First-principles data

Ta11Ru in Immm by SevenNet-0 (machine-learned potential) → volume 18 Å³/atom
BaP2RhRu in I-4m2 by PBEsol → volume 19 Å³/atom